Simulation summary

Within r2SCAN+rVV10, Li2MgSiTe2Se2 (space group P1) is found to have a magnetic moment per atom of 0.00 μB per atom.
orthorhombic perovskite GdRhO3 was studied in r2SCAN (remark: the magnetic order is undecided), where its magnetic moment per atom equals 0.00 μB per atom.
Within r2SCAN+D4, bismuth oxyselenide (space group I4/mmm, tetragonal) is found to have a magnetic moment per atom of 0.00 μB per atom.
Within r2SCAN, Y5Pd14 (space group P4/m, tetragonal) is found to have a magnetic moment per atom of 0.00 μB per atom.
PaCo4In (space group F-43m, cubic) was studied in r2SCAN, where its magnetic moment per atom equals 0.68 μB per atom.
CsInO2 (space group I-42d, tetragonal) was studied in HSE06, where its magnetic moment per atom equals 0.00 μB per atom.
Within HSE06, tin(II) sulfate (space group Pnma, orthorhombic) is found to have a magnetic moment per atom of 0.00 μB per atom.
Sc4N3H3 (space group P-3m1, trigonal) was studied in r2SCAN, where its magnetic moment per atom equals 0.00 μB per atom.
Within HSE06, In4N3F3 (space group I213, cubic) is found to have a magnetic moment per atom of 0.00 μB per atom.
Sr11Si4O19 (space group I-4m2, tetragonal) was studied in r2SCAN, where its magnetic moment per atom equals 0.00 μB per atom.
Pb2RuIrO7 (space group Imma, orthorhombic) was studied in r2SCAN, where its magnetic moment per atom equals 0.00 μB per atom.
OsPt2Sb2As2Te2 (space group P21, monoclinic) was studied in r2SCAN+rVV10, where its magnetic moment per atom equals 0.00 μB per atom.
Within r2SCAN+U, GeV2O4(OH)2 (space group Pnma, orthorhombic) is found to have a magnetic moment per atom of 0.00 μB per atom.
Within r2SCAN, Ba2BiInO6 (space group C2/m, monoclinic) is found to have a magnetic moment per atom of 0.00 μB per atom.
Within r2SCAN, Ca2NdCd2 (space group P4/mbm, tetragonal) (remark: 4f moments left out; the magnetic order is undecided) is found to have a magnetic moment per atom of 0.08 μB per atom.
Within r2SCAN+rVV10, In2Te5 (space group I4/m) is found to have a magnetic moment per atom of 0.00 μB per atom.